Computed values

Q: What does DFT (PBE) give for PbHCl (P4/nmm)?
A: The hole mass (harmonic mean over directions) is 0.414 m_e.